Computed values

compound & symmetry & method & enthalpy of formation [eV/atom] \\
\hline
trigonal Be2 C2 Ta1 & P$\bar{3}$m1, trigonal & r2SCAN & -0.39 \\